Computed values

gaseous GaMeF, name: fluoro(methyl)gallium / CCSD(T)//ωB97X-D3(BJ) (remark: not checked against measurements) / first vertical ionization energy: 8.35 eV / IE_ad: 7.30 eV / VEA: 1.35 eV / EA (adiabatic): 1.68 eV / negative-ion vertical detachment energy: 1.93 eV
gaseous CoI2, name: cobalt diiodide / PBE0-D3(BJ)//ωB97X-D3(BJ) (remark: not checked against measurements) / first vertical ionization energy: 9.26 eV / EA (adiabatic): 2.74 eV
gaseous TaH2F2, name: difluorodihydridotantalum / r²SCAN-D4//ωB97X-D3(BJ) (remark: not checked against measurements) / first vertical ionization energy: 8.35 eV / IE_ad: 7.99 eV / VEA: 0.19 eV
gaseous SnCp2, name: bis(cyclopentadienyl)tin / ωB97M-V//ωB97X-D3(BJ) (remark: not checked against measurements) / first vertical ionization energy: 7.94 eV / first adiabatic ionization energy (cation relaxes to a rearranged structure): 7.24 eV / adiabatic electron affinity (anion optimises to a rearranged structure): 0.36 eV / anion vertical detachment energy (after anion rearrangement): 1.56 eV
gaseous InF2, name: indium difluoride / CCSD(T)//ωB97X-D3(BJ) (remark: not checked against measurements) / first vertical ionization energy: 10.07 eV / IE_ad: 9.01 eV / VEA: 2.82 eV / EA (adiabatic): 3.22 eV / negative-ion vertical detachment energy: 3.61 eV
gaseous RuCpH(CO)2, name: dicarbonyl(cyclopentadienyl)hydridoruthenium / B2GP-PLYP-D3(BJ)//ωB97X-D3(BJ) (remark: not checked against measurements) / first vertical ionization energy: 8.53 eV / IE_ad: 7.93 eV
gaseous TaCl(NMe2), name: chloro(dimethylamido)tantalum / B2GP-PLYP-D3(BJ)//ωB97X-D3(BJ) (remark: not checked against measurements; a ground state's spin is unsure) / first vertical ionization energy: 6.67 eV / IE_ad: 6.51 eV / EA (adiabatic): 0.71 eV / negative-ion vertical detachment energy: 1.08 eV
gaseous Zn(iPr), name: isopropylzinc / B2GP-PLYP-D3(BJ)//ωB97X-D3(BJ) (remark: not checked against measurements) / first vertical ionization energy: 6.82 eV / IE_ad: 6.70 eV / VEA: 0.66 eV / EA (adiabatic): 0.75 eV / negative-ion vertical detachment energy: 0.79 eV
gaseous InH2, name: indium dihydride / B2GP-PLYP-D3(BJ)//ωB97X-D3(BJ) (remark: not checked against measurements) / first vertical ionization energy: 7.62 eV / IE_ad: 6.65 eV / VEA: 0.89 eV / EA (adiabatic): 1.32 eV / negative-ion vertical detachment energy: 1.64 eV
gaseous RhH(CO)3, name: tricarbonylhydridorhodium / CCSD(T)//ωB97X-D3(BJ) (remark: not checked against measurements) / first vertical ionization energy: 8.60 eV / IE_ad: 8.42 eV / VEA: 0.82 eV / EA (adiabatic): 1.15 eV / negative-ion vertical detachment energy: 2.07 eV
gaseous CHF2OCH3, name: difluoromethyl methyl ether / PBE0-D3(BJ)//ωB97X-D3(BJ) / first vertical ionization energy: 11.57 eV / IE_ad: 10.81 eV
gaseous IrO2Cl2, name: dichlorodioxoiridium / PBE0-D3(BJ)//ωB97X-D3(BJ) (remark: not checked against measurements; the double hybrid and the other functionals disagree) / first vertical ionization energy: 10.10 eV / negative-ion vertical detachment energy: 5.04 eV